When Ag on Al's site in InAl7N8 in Cm (an ordered alloy, on the 2a site with 4 N neighbours at a mean 1.91 Å, with chemical potentials relative to the elements of -0.19 eV for Ag and -3.06 eV for Al) is calculated with r2SCAN with HSE06 band edges + a polaron self-interaction correction (remark: not converged with the cell's size; not checked against measurements), the E_f(q = -1, E_F = E_VBM) is 6.44 eV.
We ran HSE06 on interstitial Cu in B-Nb2O5 in C2/c (with the pure elements as reservoirs) (remark: a lower state may be missing; an unsure finite-size correction; not checked against measurements) and found that its E_f(q = +5, E_F = E_VBM) is -6.16 eV.
We ran r2SCAN+rVV10 with HSE06 band edges on the tungsten interstitial in GaSb-I (growth conditions chosen to minimise the dopant's formation energy, W chemical potential 0 eV referenced to the element) (remark: an unsure finite-size correction; a lower state may be missing; not checked against measurements) and found that its E_f(q = +2, E_F = E_VBM) is 4.23 eV, its E_f(q = +1, E_F = E_VBM) is 4.33 eV, its E_f(q = 0, E_F = E_VBM) is 4.84 eV, its E_f(q = -1, E_F = E_VBM) is 6.09 eV and its defect formation energy with E_F halfway between the VBM and CBM is 4.77 eV.
When interstitial P in 1T-HfS2 in P-3m1 (in the growth that favours it most, with chemical potentials relative to the elements of 0 eV for P) is calculated with r2SCAN+rVV10 with HSE06 band edges (remark: a lower state may be missing; not checked against measurements), the E_f(q = +1, E_F = E_VBM) is 1.54 eV, the E_f(q = 0, E_F = E_VBM) is 3.27 eV and the E_f(q = -1, E_F = E_VBM) is 4.31 eV.